Simulation summary

Compound	System	Method	Remark	Result
H-covered Ge(110) with one adatom bound to each topmost Ge	etch step (*Ge)(*GeH)2Ge(OH) + H2O(g) + H2O(g) → (*Ge)(*GeH)Ge(OH)2 + *GeH2 + H2O(g) (H2O breaking the Ge-Ge chain bond, with a second H2O as the proton's relay), A_cell = 1.36 nm²	HSE06-D3(BJ)//r²SCAN+rVV10	not checked against measurements	coadsorption energy E_coads of both reactant molecules (negative = bound) -0.82 eV; reaction energy from separated reactants to separated products 0.99 eV; reaction energy before product desorption (relative to isolated reactants) 0.72 eV; desorption energy of the gas-phase product 0.28 eV
α-cristobalite SiO2(101) with 4.9 OCH3 per nm²	etch step (*O)3Si(OCH3) + HF(g) + HF(g) → (*O)3SiF + CH3OH(g) + HF(g) (HF replacing OCH3, with a second HF as the proton's relay), A_cell = 1.63 nm²	HSE06-D3(BJ)//r²SCAN+rVV10 with a CCSD(T) cluster correction	not checked against measurements	coadsorption energy E_coads of both reactant molecules (negative = bound) -0.84 eV; reaction energy from separated reactants to separated products -0.25 eV; reaction energy before product desorption (relative to isolated reactants) -1.26 eV; combined desorption energy of the two volatile products 1.01 eV